Calculated properties

TiVPd2Si4 in P4/mmm, No. 123 was studied in r²SCAN, where its formation energy equals -0.38 eV per atom. InAu2Sb in R-3m was studied in PET-OMAD-S (machine-learned potential), where its formation energy equals -0.04 eV per atom. MgAl2B2O7 in R32, No. 155 was studied in PBEsol, where its formation energy equals -2.79 eV per atom. Within LDA, In4AlAsSb4 in R3m, No. 160 (remark: doubtful: it includes the strain energy of another functional's geometry) is found to have a formation energy of -0.12 eV per atom.